- PtNiSi (space group P4/nmm): DFT (r2SCAN) lattice parameter along the a axis 3.554 Å, unit-cell parameter c 6.004 Å, volumetric mass density 12.35 g/cc, mean nearest-neighbour distance 2.321 Å
- η-AuSn₄ (space group Ccce, orthorhombic), uniaxial [001] strain of +0.8%: MS0 N(E) within ~0.2 eV of EF 0.422 states/eV per atom
- Co2MoSi3 (space group P-4m2): HISS+SOC (remark: doubtful) computed direct band gap 0.764 eV
- Ag₂TiSTe₂ (space group Cmc2₁, orthorhombic): DFT-PBEsol (remark: doubtful: a reported test of magnetic order or of stability may not show what is said of it) ΔHf -0.46 eV atom⁻¹